DFT results

- NbCuAl in I4mm, neutral H interstitial, 27-atom cell: r²SCAN maximum atomic displacement in the host lattice 0.106 Å
- SnSi7Ge8 in P3m1, No. 156, neutral O at an interstitial site, calculated in a cell of 32 atoms: r²SCAN maximum atomic displacement in the host lattice 0.423 Å
- FrTl2F7 in Cmmm, No. 65, neutral native F interstitial, calculated in a cell of 30 atoms: r²SCAN maximum atomic displacement in the host lattice 0.416 Å
- SrTcO3 in Imma, No. 74, neutral H at an interstitial site, calculated in a cell of 30 atoms: r²SCAN maximum atomic displacement in the host lattice 0.541 Å